Computed values

Crystal; System; Functional; Remark; Result
4H-SiC; Au(Si), h configuration on the Si sublattice, M(q = -1) = 2 μ_B, M(q = -2) = 1 μ_B; HISS; such values missed their lab check; "vertical emission energy if radiative (electron capture at charge -1) 0.95 eV; vertical photoionization energy (electron release from charge -2) 1.54 eV; vertical emission energy if radiative (hole capture at charge -2) 2.14 eV; vertical photoionization energy (hole release from charge -1) 2.73 eV"
Zr-substituted anatase TiO2 (1 Zr on Ti sites per 8 formula units); film orientation: (001), biaxial strain: 0%, space group: P-42m, axes: ideal anatase cell with a ≤ b; DFT-PBEsol; the same calculation in PBEsol on the r2SCAN+rVV10 structure missed its lab check; "optical permittivity along a 6.55; optical permittivity along b 6.55; optical permittivity along c 5.94"
gaseous Bi(OMe)3; name: trimethoxobismuth; binary-encounter-Bethe (BEB) theory on Hartree-Fock orbitals with an ωB97M-V threshold; not checked against measurements; "total electron-impact ionization cross section at 10 eV 0.0326 Å²; total electron-impact ionization cross section at 12 eV 0.347 Å²; total electron-impact ionization cross section at 15 eV 1.73 Å²; total electron-impact ionization cross section at 20 eV 4.96 Å²; total electron-impact ionization cross section at 30 eV 10.3 Å²; total electron-impact ionization cross section at 50 eV 15.2 Å²"
the gas-phase reaction GeCl → Ge + Cl; -; a collision-limit estimate on r2SCAN-D4//PBE0-D3(BJ); not checked against measurements; "log10 of an upper bound on the high-pressure rate constant in s⁻¹ (200 °C) -29.6; log10 of an upper bound on the high-pressure rate constant in s⁻¹ (300 °C) -21.9; log10 of an upper bound on the high-pressure rate constant in s⁻¹ (400 °C) -16.5"
SiF2* → SiF* + F* step on the Si-terminated IrSi(011) slab (axes b < a < c); -; rev-vdW-DF2; this method missed its lab check; "activation barrier from the adsorbed reactant 0.45 eV; energy of the transition state relative to the gas-phase reactant -2.38 eV"
gas-phase dissociative ionization e⁻ + AuMe(PMe3) → AuMe⁺ + PMe3 + 2 e⁻; -; ωB97M-V//ωB97X-D3(BJ); not checked against measurements; thermochemical threshold energy at 0 K 11.19 eV
AlMe2Cl adsorbed on hydroxylated monoclinic HfO2(-111), with 2.3 terminal OH and 2.3 bridging OH per nm²; coverage 0.76 per nm², intact; r2SCAN+rVV10; -; "net Bader charge on the adsorbate 0.09 e; vacuum level shift on adsorption 0.45 eV"
Σ39 (752)[-111] symmetric tilt grain boundary in CsCl-type RuAl; -; DFT (r2SCAN); not checked against measurements; work of separation 3.67 J/m²